First-principles data

| crystal | space group | theory | calculated energy by which the lowest direct gap exceeds the band gap with the DD-RSH-CAM functional [eV] |
|---|---|---|---|
| Mg2CdZnO4 | Pmn21 | DD-RSH-CAM with spin-orbit coupling | 0.00 |
| Rb2Ga2B2P4O16(OH)2 | P1 | DD-RSH-CAM with spin-orbit coupling | 0.00 |